Simulation summary

amorphous SiO2 with 1.4 free OH per nm², etch step (*O)SiF3 + H2O(g) → *OH + SiF3(OH)(g) (H2O breaking the last Si-O back bond; once the site has reacted with 2 HF), at the Si that starts bonded to F at 1.56, F at 1.57, F at 1.58 and O at 1.59 Å, whose 1.59 Å bond breaks, 1.45 nm² cell by HSE06-D3(BJ)//r2SCAN+rVV10 (remark: one patch of a glass that a learned potential made; one site of one small amorphous model; the surface is metastable, as it has a lower form) => computed gap of the thin slab with its surface states (before the step) 6.79 eV, highest occupied level of the slab (before the step, relative to vacuum) -8.91 eV, lowest unoccupied level of the slab (before the step, relative to vacuum) -2.13 eV, computed gap of the thin slab with its surface states (at the transition state) 6.90 eV, computed gap of the thin slab with its surface states (after the step, with any gaseous product gone) 6.75 eV, highest occupied level of the slab (after the step, with any gaseous product gone, relative to vacuum) -8.75 eV